First-principles data

We ran PBEsol on RhMnB2P2 (Pm, No. 6) and found that its average Rh-site bond length (3 nearest neighbors) is 2.176 Å.